Calculated properties

elementary step CH₃CCH₂N(CH₃)CH₃* + * → N(CH₃)₂* + CH₃CCH₂* on Al-terminated Ni₂Al₃(101̄1) by optB88-vdW//rev-vdW-DF2 (remark: the same calculation in rev-vdW-DF2 missed its lab check) → activation barrier relative to the adsorbed reactant 0.69 eV